Calculated properties

r2SCAN predicts that tetragonal In4Ba (space group I4/mmm) has a net spin moment of 0.00 μB/atom.

r2SCAN gives orthorhombic Al4FeDy (space group Pmma) (remark: 4f moments left out) a net spin moment of 0.00 μB/atom.

r²SCAN+U gives beta-CrSr2O4 (space group Pna21) (remark: the magnetic order is undecided) a net spin moment of 0.00 μB/atom.

r²SCAN+rVV10 predicts that Ca2NBr (space group R-3m) has a net spin moment of 0.00 μB/atom.

HSE06 gives tetragonal Cu3PS4 (copper thiophosphate) (space group I-42m) a net spin moment of 0.00 μB/atom.

r2SCAN predicts that L12 Pt3Mn has a net spin moment of 1.14 μB/atom. Experiment gives it a saturation moment per atom of 1.03 μB (Cu3Au type, 77 K).

r2SCAN predicts that triclinic InAsO4·H2O (space group P-1) has a net spin moment of 0.00 μB/atom.

r²SCAN+U predicts that monoclinic FeZnSi2O6 (space group C2/c) has a net spin moment of 0.00 μB/atom.

HSE06 predicts that LiCrGeO4 (space group Imma) has a net spin moment of 0.00 μB/atom.

r²SCAN+rVV10 gives orthorhombic Ga2Mo (space group Cmcm) a net spin moment of 0.00 μB/atom.

r²SCAN+rVV10 predicts that orthorhombic PbPdO2 (lead palladium oxide) (space group Imma) has a net spin moment of 0.00 μB/atom.

r2SCAN predicts that wurtzite magnesium sulphide (space group P63mc) has a net spin moment of 0.00 μB/atom.

r2SCAN gives tetragonal NiRbAs (space group P4/nmm) a net spin moment of 0.00 μB/atom.

HSE06 gives orthorhombic Mn3Co2O8 (space group Pmn21) a net spin moment of 0.23 μB/atom.

r2SCAN gives tetragonal ZrHf2N4 (space group I-42d) a net spin moment of 0.00 μB/atom.

r2SCAN gives Be2SnGeP4 (space group I-4) a net spin moment of 0.00 μB/atom.